Computed values

Task: estimate the GGA-PBE result for NbRuAl$_2$ [#119].
Answer: density of states within about 0.4 eV of the Fermi energy 0.521 states/eV per atom

In experiments on GaP (zinc-blende, F-43m), the surface energy is 1.9 J/m² ((110) face).
Q: What does r²SCAN give for the (10$\bar{1}$0) surface plane of wurtzite GaP [#186] (6.7 Å film) (remark: doubtful: it includes the strain energy of another functional's geometry)?
A: The specific surface energy is 0.76 J/m2.

In the lab, InSe (rhombohedral, R3m) shows a density of 5.53 g/cm³.
Task: estimate the PBE+D3(BJ) result for InSe [#2].
Answer: cell length a 4.127 Å, unit cell dimension b 4.502 Å, c-axis lattice parameter 6.270 Å, volumetric mass density 6.256 g/cc, average nearest-neighbor distance 2.683 Å and In–neighbour distance averaged over the 4 closest atoms 2.727 Å

Q: What does r²SCAN give for the (010) surface plane of Zr$_2$TiNbN$_4$ [#12] (7.9 Å film) (remark: doubtful: it includes the strain energy of another functional's geometry)?
A: The specific surface energy is 2.70 J/m2.